DFT results

Compound; System; Functional; Remark; Core-level C 1s binding-energy shift (relative to C bonded to H, 2 C and Mo in gaseous Mo(C6H6)2, after adding the adsorbate-free surface's work function) [eV]; Initial-state part of the C 1s shift (relative to C bonded to H, 2 C and Mo in gaseous Mo(C6H6)2, after adding the adsorbate-free surface's work function) [eV]; Final-state (screening) part of the C 1s shift (relative to C bonded to H, 2 C and Mo in gaseous Mo(C6H6)2, after adding the adsorbate-free surface's work function) [eV]
bare W(110) surface; C atom (bonded to H and 2 C, and to 2 W of the surface) of intact adsorbed Mo(C6H6)2, at a coverage of 0.88/nm²; r2SCAN ΔSCF on r2SCAN+rVV10 geometries; "not checked against measurements; partly dissociated, with a bond stretched by over 18%"; -0.59; 1.87; -2.46